SF6 + chlorinated monoclinic HfO2(-111) system with 2.3 terminal and 6.9 bridging Cl per nm², coverage 0.76 per nm², intact / ωB97M-V//r2SCAN+rVV10 (remark: not checked against measurements) / adsorption energy (negative if bound) -0.27 eV